Calculated properties

formula, symmetry, method, remark, mixing energy relative to Fe3Ni4Ga and Fe3Ni4Al in the I4/mmm structure [meV per atom]
orthorhombic ordered Fe3Ni4Al0.5Ga0.5, Cmmm, HISS, doubtful: it includes the strain energy of another functional's geometry, -3.210